Computed values

Compound; Space group; System; Method; Result
ordered Mg₀.₂Cd₀.₈O; I4̄, tetragonal; -; RPBE; hole mass (harmonic mean over directions) 0.325 m_e
ScLaS₃; Pnma, orthorhombic; (010) biaxial strain, ε∥ = -2.25%, ε⊥ = 0; DFT-PBEsol; "hole mass (harmonic mean over directions) 0.440 m_e; energy relative to the unstrained cell 14.14 meV/atom; mean in-plane stress, positive in tension -4.666 GPa"